Calculated properties

Within r2SCAN+rVV10, the reaction Cl* + H* → HCl(g) (recombinative desorption) at the two atoms of the upper terrace's last dimer (Ge-Cl and Ge-H) on Si(001)-(2×1) with SB steps having rebonded edges and H passivation away from the reaction site (4.73 nm² cell) (remark: not checked against measurements) is found to have a reaction energy (to the separated products) of 2.18 eV. the reaction CF3C(O)O* → CF2C(O)O* + F* on Ir(100) was studied in RPBE//rev-vdW-DF2 (remark: not checked against measurements), where its reaction energy (each species adsorbed separately) equals 0.62 eV. The etch step (*Si)3Si(OH) + OH(g) → Si-O-Si, with the radical bridging the two atoms whose bond has parted (OH• breaking the Si-Si back bond) on mono-H-terminated Si(111), one H per top-layer Si (1.15 nm² cell) was studied in RPBE//r2SCAN+rVV10 (remark: not checked against measurements; its electronic state is in doubt), where its reaction energy (from the separated reactants to the product) equals -1.34 eV. Within HSE06-D3(BJ)//r2SCAN+rVV10, the etch step (*Ge)2GeBr2 + Br(g) → (*Ge)GeBr3 + *Ge• (Br• breaking the Ge-Ge back bond; once the site has reacted with 1 HBr) on mono-H-terminated Ge(111), one H per top-layer Ge (1.25 nm² cell) (remark: not checked against measurements; its electronic state is in doubt; without the halogen atom's spin-orbit coupling) is found to have a reaction energy (from the separated reactants to the product) of -1.08 eV. Within optB88-vdW//rev-vdW-DF2, the surface reaction RhCl(CO)_ads → RhCl_ads + CO_ads on Rh(211) with an O precoverage of 15.0 × 10¹⁴ atoms/cm² (1.07 nm² cell) (remark: this method puts whole depositions too far uphill; the surface itself rearranges; the layer rearranges into a higher form than its reference, and a lower one may exist; an adsorbed state may be short-lived; the search may have missed a lower arrangement of the layer) is found to have a reaction energy (each species adsorbed separately) of 0.69 eV. Within RPBE//rev-vdW-DF2, the reaction HfBr2* → HfBr* + Br* on Hf/N-terminated HfN(100) (remark: this method puts whole depositions too far uphill) is found to have a reaction energy (each species adsorbed separately) of 0.66 eV. Within r2SCAN+rVV10, the reaction C2H5* → H* + C2H4(g) (β-hydride elimination; the group's β H atom goes to the C atom that bore the alkyl) at the two atoms of one dimer (C-C2H5 and C-H) on diamond(001) (2×1), H-covered apart from the site (1.01 nm² cell) (remark: not checked against measurements) is found to have a reaction energy (to the separated products) of 1.03 eV. *SiBrCH3 → *CH3 + *SiBr on the Si-terminated (110) facet of Mo5Si3 was studied in optB88-vdW//rev-vdW-DF2 (remark: not checked against measurements), where its reaction energy (each species adsorbed separately) equals 0.36 eV. Within optB88-vdW//rev-vdW-DF2, the surface reaction CH3N(C)CHCNC_ads → CH3N(C)CHC_ads + CN_ads over Co(0001) (remark: not checked against measurements) is found to have a reaction energy (each species adsorbed separately) of -0.43 eV. The ligand transfer F* + AlCl(CH3)2 → Cl* + AlF(CH3)2, which hands Cl to a top Ga atom (originally bonded to 3 F and 2 O) on (010) surface of fluorinated β-Ga2O3, 11.6 F atoms/nm² (1.37 nm² cell) was studied in ωB97M-V//r2SCAN+rVV10 (remark: not checked against measurements; the ligand ends on another atom; the surface is metastable, as it has a lower form), where its reaction energy (from the separated reactants to the separated products) equals -0.59 eV and its desorption energy of the gaseous product equals 1.64 eV. the reaction cyclo[CH2CHCHCHCHCH]* → C6H6* + H* on Mo/Si-terminated tetragonal MoSi2(110) was studied in RPBE//rev-vdW-DF2 (remark: not checked against measurements), where its reaction energy (each species adsorbed separately) equals -0.22 eV. the reaction SiH3Cl* → SiH3* + Cl* on Co/Si-terminated CoSi(100) precovered with 8.5 Cl per nm² (1.17 nm² cell) was studied in rev-vdW-DF2 (remark: not checked against measurements; the surface itself rearranges; an adsorbed state may be short-lived; the layer rearranges into a higher form than its reference, and a lower one may exist), where its reaction energy (each species adsorbed separately) equals 1.32 eV. Within rev-vdW-DF2, the reaction SiHI3* → SiHI2* + I* on Co/Si-terminated CoSi2(110) (remark: not checked against measurements) is found to have a reaction energy (each species adsorbed separately) of -1.35 eV. Within r2SCAN+rVV10, the reaction Si-Si + HBr → Si-Br + H-Si of one molecule with one Si-Si bond in a-Si:H with 10 at.% H (H12Si108 model) (at one 2.33 Å bond picked for a low transition state, with the attacked Si bonded to 4 Si, and the leaving Si to 4 Si at angles of 89°, 111° and 134° to the bond) (remark: this method missed its lab check on reaction energies; a learned potential made the glass; other bonds change too; some cells of the glass have a lower form; the attacked bond doesn't fully break) is found to have a reaction energy (from the free gas and the empty glass, negative if favourable) of -0.39 eV. Within optB88-vdW//rev-vdW-DF2, the reaction CH3NC(CH3)NCH2* → CH3NC(CH3)N* + CH2* on Ni/Si-terminated NiSi(010) (axes b < a < c) (remark: not checked against measurements) is found to have a reaction energy (each species adsorbed separately) of -0.20 eV. Within rev-vdW-DF2 on r2SCAN+rVV10 geometries, the reaction Si-O + H2 → Si-H + H-O of one molecule with one Si-O bond in a-Al2SiO5 (at one 1.62 Å bond picked as typical, with the attacked Si bonded to 5 O, and the leaving O to 1 Si and 2 Al at angles of 93° and 132° to the bond) (remark: the same calculation in r2SCAN+rVV10 missed its lab check on reaction energies; a learned potential made the glass; other bonds change too; the search is unsure in glasses with a metal; the attacked bond doesn't fully break) is found to have a reaction energy (from the free gas and the empty glass, negative if favourable) of 1.51 eV.